compound  space group  functional  result
Ag2In  P63/mmc  LDA  density of states within about 0.2 eV of the Fermi level 0.264 states/eV per atom
PbSrNb2O6  P4/mmm  r2SCAN  volume 13 Å³/atom